| formula | symmetry | functional | formation energy [eV per atom] |
|---|---|---|---|
| Ti3ReAl2 | P-3m1 | r²SCAN | -0.47 |